Crystal, Symmetry, Case, Method, Remark, Formation energy per atom [eV atom⁻¹], measured
W2Mo2S5Se3, Cm, -, SevenNet-0+D3(BJ) (machine-learned potential), -, -0.9, -
SrPbTiSnO6, #160, -, MACE-MPA-0 (machine-learned potential), -, -2.4, -
ordered PtGe0.5Si0.5, #31, -, rSCAN, doubtful: it includes the strain energy of another functional's geometry, -0.5, -
Cu3Sn, #194, -, PBE+D3, doubtful: it includes the strain energy of another functional's geometry, 0.0, Cu3Sn (phase not stated): formation enthalpy -8 kcal/mol (298 K)
Cs2TeBr3Cl3, #42, -, PET-OMAD-S (machine-learned potential), -, -1.3, -
MgAl2S4, #227, -, RPBE, -, -1.2, -
SnSSe, #156, "nanosheet, 1L", optB88-vdW, -, -0.3, -
BiVP2Br2, Pm, -, r²SCAN, doubtful: it includes the strain energy of another functional's geometry, -0.3, -
Y2ZnCu, Fm-3m, -, PW91, -, -0.3, -
wurtzite AlN, P63mc, -, r²SCAN, doubtful: it includes the strain energy of another functional's geometry, -1.6, "formation enthalpy -318 kJ/mol, or -1.648 eV/atom (hexagonal, 298 K)"
ordered Sn0.5Ge0.5O2, #5, -, PBE+D3, -, -1.3, -
Pb2Si2Ge3C, #42, -, PET-OMat-S (machine-learned potential), -, 0.4, -